compound & space group & theory & result \\
\hline
monoclinic C6H9ClN2O6S & #4 & r2SCAN+rVV10 & field gradient Vzz (S) 2.65 ×10²¹ V/m²; field gradient's asymmetry (S) 0.12; quadrupole coupling size (S) 4.45 MHz; highest NQR line (S) 2.23 MHz; field gradient Vzz (Cl) 0.64 ×10²¹ V/m²; field gradient's asymmetry (Cl) 0.33 \\
hexagonal LaCo3Si2 & #191 & r2SCAN & field gradient Vzz (La) 24.0 ×10²¹ V/m²; field gradient's asymmetry (La) 0.00; quadrupole coupling size (La) 120 MHz; highest NQR line (La) 25.6 MHz; field gradient Vzz (Co) 2.53 ×10²¹ V/m²; field gradient's asymmetry (Co) 0.71 \\